DFT results

Mg4La4BiAs3O2 (Amm2), on the lattice of Mg4La4BiSb3O2 / GGA-PBEsol / density of states within about 0.4 eV of the Fermi level: 0.490 states/eV per atom / shear modulus (Hill average): 36.83 GPa / Young's modulus (Hill average): 88.48 GPa / Poisson's ratio (Hill average): 0.201 / longitudinal speed of sound in a polycrystal: 4.141 km/s / transverse speed of sound in a polycrystal: 2.532 km/s
U4B3C5 (Pmm2), +3.6% uniaxial strain along [100] / r²SCAN / density of states within about 0.4 eV of the Fermi level: 1.206 states/eV per atom / energy relative to the unstrained cell: 10.24 meV/atom / uniaxial stress, positive in tension: 7.244 GPa
LaCuSb2O7Cl (P4/mmm), at 12 GPa / revTPSS / density of states within about 0.4 eV of the Fermi level: 0.143 states/eV per atom / spin polarisation near the Fermi level: -35.19 % / largest spin moment on one atom: 0.637 μB
Ag2MnGaSe4 (Fmm2) / TM / density of states within about 0.4 eV of the Fermi level: 0.329 states/eV per atom / spin polarisation near the Fermi level: 74.35 % / largest spin moment on one atom: 3.937 μB
TaTiIr10 (Pmmm) / r2SCAN-L / density of states within about 0.4 eV of the Fermi level: 0.760 states/eV per atom
YFe4Cu3O12 (Im-3), spin-parallel state / r²SCAN / density of states within about 0.4 eV of the Fermi level: 0.206 states/eV per atom / spin polarisation near the Fermi level: 30.76 % / largest spin moment on one atom: 3.542 μB
Y4In2O (P21/m), +2% biaxial strain parallel to (001) / GGA-PBEsol / density of states within about 0.4 eV of the Fermi level: 0.692 states/eV per atom / energy relative to the unstrained cell: 4.682 meV/atom / mean in-plane stress, positive in tension: 1.396 GPa
Ru2Co11NiZn2 (I4/mmm), +2% biaxial strain parallel to (001) / DFT-LDA / density of states within about 0.4 eV of the Fermi level: 1.665 states/eV per atom / spin polarisation near the Fermi level: -21.37 % / largest spin moment on one atom: 1.350 μB
MnFe4Pt3 (Pm), -2% biaxial strain parallel to (001) / GGA-PBEsol / density of states within about 0.4 eV of the Fermi level: 0.977 states/eV per atom / largest spin moment on one atom: 2.756 μB / energy relative to the unstrained cell: 13.14 meV/atom / mean in-plane stress, positive in tension: -8.744 GPa
Si3GeSn2 (P3m1), -3% biaxial strain in the (0001) plane, other dimensions held / vdW-DF-cx / density of states within about 0.4 eV of the Fermi level: 0.174 states/eV per atom
ordered HgSn0.5Si0.5As2 (Fmm2) / EV93 / density of states within about 0.4 eV of the Fermi level: 0.132 states/eV per atom
NbMo2O8 (P-3m1), at the lattice parameters of CrMo2O8 / r2SCAN+rVV10 / density of states within about 0.4 eV of the Fermi level: 0.266 states/eV per atom
Mn2B (Fddd), under biaxial strain of +3% in the (100) plane, other dimensions fixed / GGA-PBEsol / density of states within about 0.4 eV of the Fermi level: 1.109 states/eV per atom / energy relative to the unstrained cell: 36.45 meV/atom / mean in-plane stress, positive in tension: 21.25 GPa
V2TiMoS8 (Pmm2) / r²SCAN / density of states within about 0.4 eV of the Fermi level: 0.375 states/eV per atom / spin polarisation near the Fermi level: 21.64 % / largest spin moment on one atom: 0.886 μB
V3WSi2C6 (P3m1), ordered, space group P3m1, 8% unlike pairs / r²SCAN (remark: doubtful: the average over energy may be far from the value at the Fermi level itself, and can even change the other way) / density of states within about 0.4 eV of the Fermi level: 0.469 states/eV per atom
V4O9 (Pnma), uniaxial strain ε = +1.5% along [010] / r²SCAN (remark: doubtful: the average over energy may be far from the value at the Fermi level itself, and can even change the other way) / density of states within about 0.4 eV of the Fermi level: 0.182 states/eV per atom
MnFe4Pt3Pd4 (Pmmm), +3% [100]/[010] shear strain / HSE12s (remark: not the ground state) / density of states within about 0.4 eV of the Fermi level: 0.317 states/eV per atom / spin polarisation near the Fermi level: -27.32 % / largest spin moment on one atom: 4.403 μB
C4N5S3 (P-1), at 4 GPa / DFT-LDA / density of states within about 0.4 eV of the Fermi level: 0.149 states/eV per atom
Ba3Sc2HfO9 (P-3m1) / vdW-DF-cx / density of states within about 0.4 eV of the Fermi level: 0.795 states/eV per atom
V3Fe2 (C2/m) / r2SCAN+rVV10 / density of states within about 0.4 eV of the Fermi level: 1.064 states/eV per atom
Mn3IrRhSe8 (Cm), at 4 GPa / DFT-LDA (remark: not the ground state) / density of states within about 0.4 eV of the Fermi level: 0.710 states/eV per atom / spin polarisation near the Fermi level: -0.32 % / largest spin moment on one atom: 2.818 μB
TaNb2Co8Al (R3m), ferromagnetic (11-20) planes stacked antiferromagnetically / GGA-PBEsol / density of states within about 0.4 eV of the Fermi level: 1.333 states/eV per atom / spin polarisation near the Fermi level: -0.66 % / energy relative to the ferromagnetic start: 0.66 meV per Co atom
BeAg2GeSe4 (Ama2) / DFT-LDA / density of states within about 0.4 eV of the Fermi level: 0.398 states/eV per atom
Hf2ZrNbS8 (P3m1) / r2SCAN+D3(BJ) / density of states within about 0.4 eV of the Fermi level: 0.213 states/eV per atom